{"compound": "trigonal Ga₃N₂P", "space_group": "P3m1, No. 156", "method": "DFT-PBEsol", "remark": "doubtful", "polarization-averaged intraband plasma energy [eV]": 2.072, "in-plane Drude plasma frequency [eV]": 2.269, "free-carrier plasma energy in the c direction [eV]": 1.607, "out-of-plane (c-axis) ρλ product [10⁻¹⁶ Ω m²]": 118.0}
{"compound": "tetragonal Na₂In", "space_group": "I4/mcm, No. 140", "method": "DFT-r2SCAN", "polarization-averaged intraband plasma energy [eV]": 5.558, "in-plane Drude plasma frequency [eV]": 3.564, "free-carrier plasma energy in the c direction [eV]": 8.202, "⟨ρλ⟩ (orientational average) [10⁻¹⁶ Ω m²]": 16.33, "(ρλ)_ab [10⁻¹⁶ Ω m²]": 32.98, "out-of-plane (c-axis) ρλ product [10⁻¹⁶ Ω m²]": 8.124}
{"compound": "TaGa3", "space_group": "I4/mmm", "method": "DFT-r2SCAN", "remark": "doubtful", "polarization-averaged intraband plasma energy [eV]": 2.453, "in-plane Drude plasma frequency [eV]": 2.443, "free-carrier plasma energy in the c direction [eV]": 2.472}
{"compound": "hcp Zn", "space_group": "P63/mmc", "system": "+2.4% biaxial strain in the (0001) plane", "method": "DFT-r2SCAN", "polarization-averaged intraband plasma energy [eV]": 9.213, "in-plane Drude plasma frequency [eV]": 7.886, "free-carrier plasma energy in the c direction [eV]": 11.41, "⟨ρλ⟩ (orientational average) [10⁻¹⁶ Ω m²]": 8.917, "(ρλ)_ab [10⁻¹⁶ Ω m²]": 11.10, "out-of-plane (c-axis) ρλ product [10⁻¹⁶ Ω m²]": 6.401, "expt.": "unstrained Zn (P63/mmc): plasma energy = 10 eV"}
{"compound": "B2 IrAl", "method": "DFT-PBE", "polarization-averaged intraband plasma energy [eV]": 4.393, "⟨ρλ⟩ (orientational average) [10⁻¹⁶ Ω m²]": 22.80}
{"compound": "cubic rhenium", "space_group": "Fm-3m, No. 225", "method": "rVV10", "polarization-averaged intraband plasma energy [eV]": 9.088, "⟨ρλ⟩ (orientational average) [10⁻¹⁶ Ω m²]": 4.760, "Poisson's ratio (Voigt–Reuss–Hill average)": 0.283, "polycrystalline P-wave velocity [km/s]": 5.414, "S-wave velocity of the polycrystalline material [km/s]": 2.980, "Debye temperature from elastic constants [K]": 397.3, "expt.": "Re (P63/mmc): longitudinal speed of sound = 5.36 km/s (298 K), Debye temperature = 416 K (low-temperature value); Re (hcp, P63/mmc): transverse speed of sound = 2930 m/s; Re (hexagonal, P63/mmc): Poisson's ratio = 0.26 (polycrystal, derived from measured elastic moduli)"}
{"compound": "face-centered cubic lanthanum", "method": "DFT-PBE", "polarization-averaged intraband plasma energy [eV]": 5.219, "⟨ρλ⟩ (orientational average) [10⁻¹⁶ Ω m²]": 8.325}
{"compound": "rhombohedral antimony", "space_group": "R-3m, No. 166", "system": "-0.5% uniaxial strain parallel to [1-100]", "method": "DFT-r2SCAN", "polarization-averaged intraband plasma energy [eV]": 2.154, "⟨ρλ⟩ (orientational average) [10⁻¹⁶ Ω m²]": 99.72}
{"compound": "tetragonal ZrTi₂C₃", "space_group": "I4/mmm, No. 139", "method": "DFT-PBEsol", "remark": "doubtful", "polarization-averaged intraband plasma energy [eV]": 2.886, "in-plane Drude plasma frequency [eV]": 2.826}
{"compound": "tetragonal VZr₂N₃", "space_group": "I4/mmm, No. 139", "method": "DFT-r2SCAN", "remark": "not the ground state; doubtful", "polarization-averaged intraband plasma energy [eV]": 5.194, "in-plane Drude plasma frequency [eV]": 5.713, "free-carrier plasma energy in the c direction [eV]": 3.957, "⟨ρλ⟩ (orientational average) [10⁻¹⁶ Ω m²]": 15.24, "(ρλ)_ab [10⁻¹⁶ Ω m²]": 12.64, "out-of-plane (c-axis) ρλ product [10⁻¹⁶ Ω m²]": 25.89}
{"compound": "beta-lithium aluminide", "space_group": "Fd-3m, No. 227", "system": "pressure: 10 GPa", "method": "DFT-PBEsol", "remark": "doubtful", "polarization-averaged intraband plasma energy [eV]": 2.892}